Simulation summary

r2SCAN+U run on FePO4 [Imma] finished: enthalpy of formation = -2.18 eV/atom; vs experimental value: FePO4 (phase not stated): formation enthalpy = -299.6 kcal/mol (298 K)
r²SCAN run on SnGd [Cmcm] finished: modulus of rigidity = 37 GPa, tensile modulus = 94 GPa
r²SCAN run on IrSc₂ [Fd3̄m] finished: modulus of rigidity = 29 GPa, tensile modulus = 81 GPa
r²SCAN run on Zr₂Ge [I4/mcm], (332) surface finished: work function = 3.95 eV